## interstitial H atom close to the interface between SiO₂ and Si(001) (model no. 2), 0.1 Å into the Si from interface 2, bonded to 2 Si at charge +1, bonded to 1 Si at charge -1, Fermi level at the VBM of Si, against H2 molecules
HSE06 results
remark: one site in one model; not checked against measurements
formation energy (charge 0): 0.93 eV
formation energy (charge -1): 2.10 eV

## precomplex for the vapor-phase addition of HfI₄ to cyclic OSiH₂OSiH₂OSiH₂ forming Hf(OSiH₂OSiH₂OSiH₂I)I₃, singlet; second reactant: a molecular model of a siloxane ring of three Si; surface modeled: silica
PBE0-D3(BJ)//ωB97X-D3(BJ) results
remark: not checked against measurements
enthalpy at 298 K relative to the separated reactants: -33.4 kJ/mol

## gas-phase dissociative electron attachment e⁻ + HfH(NMe2) → Hf(NMe2) + H⁻
r²SCAN-D4//ωB97X-D3(BJ) results
remark: not checked against measurements; the spin-orbit correction may lower a closed shell slightly too much
thermochemical threshold energy at 0 K: 2.29 eV

## TiSi₂ (space group Fddd), N bound to the Si vacancy, N next to 1 Si and 3 Ti, including the vacancy's formation, N taken from N2 gas, removed Si referred to the pure element
r²SCAN+rVV10 on rescaled r²SCAN geometries results
remark: not checked against measurements
solution energy (without zero-point energy): 1.89 eV
solution energy (with zero-point energy from r2SCAN): 1.90 eV

## OH-terminated amorphous Al₂O₃ (7.2 OH nm⁻²), reaction [C5H7O2]* + Mo(MeCp)(CO)2(NO) → [C5H7O2]Mo(MeCp)(CO)(NO)* + CO (Mo(MeCp)(CO)2(NO) = dicarbonyl(methylcyclopentadienyl)(nitrosyl)molybdenum) at a full inhibitor layer of acetylacetone (enol) (bound by Hacac + OH* → C5H7O2* + H2O; 3.6 per nm²), less one molecule per cell,, 1.11 nm² cell
HSE06-D3(BJ)//r²SCAN+rVV10 results
remark: not checked against measurements; one patch of a glass that a learned potential made; the slab has a lower form
reaction energy (from the separated reactants to the adsorbed products): 1.50 eV
reaction energy (from the separated reactants to the separated products): 1.45 eV

## reduced-density amorphous InGaZnO₄ (ρ = 4.75 g cm⁻³), Zn atom (neighbours O at 1.89, 1.93, 2.03 and 2.04 Å; nearest metal In at 2.90 Å; 4.15 Å from the defect) at interstitial H (charge 0; as H on metal; nearest metals In at 2.3 Å, In at 2.5 Å, In at 2.6 Å, Ga at 2.7 Å and In at 2.8 Å)
HSE06 on r²SCAN geometries results
remark: a learned potential made the glass; the structure isn't a minimum in HSE06; the isotropic part lacks core polarization; this form is never the stable one in HSE06
isotropic ⁶⁷Zn hyperfine coupling: 14.5 MHz
principal ⁶⁷Zn hyperfine value (smallest in size): 13.0 MHz
principal ⁶⁷Zn hyperfine value (middle in size): 13.3 MHz
principal ⁶⁷Zn hyperfine value (largest in size): 17.3 MHz

## gas-phase dissociation Se(SiMe3)Cl → Se(SiMe3) + Cl
ωB97M-V//ωB97X-D3(BJ) results
remark: not checked against measurements
bond dissociation energy at 0 K: 2.63 eV

## gas-phase dissociative electron attachment e⁻ + SiH3(CH2tBu) → SiH3⁻ + CH2tBu
B2GP-PLYP-D3(BJ)//ωB97X-D3(BJ) results
remark: not checked against measurements
thermochemical threshold energy at 0 K: 2.31 eV